Calculated properties

formula, case, functional, remark, ΔE_rxn (separated reactants → adsorbed products) [eV], E(separated products) − E(separated reactants) [eV], ΔE_des (gaseous product) [eV]
amorphous HfO2 with 6.7 OH per 100 Å² of surface, "reaction O-H* + Si2H6 → O-SiH3* + SiH4, simulation cell cross-section 1.19 nm²", optB88-vdW//r2SCAN+rVV10, not checked against measurements; one patch of a glass that a learned potential made, -1.56, -1.08, 0.48